1. CuZn$_{5}$O$_{6}$ in Cm: MACE-MPA-0 (machine-learned potential) frequency of the lowest Γ-point optical mode (negative values denote imaginary frequencies) 71.59 cm-1
2. A-La$_{2}$O$_{3}$: GW (G0W0 from PBE) calculated band gap E$_{g}$ 5.17 eV; vs experiment: band gap 6.0 eV (approximate)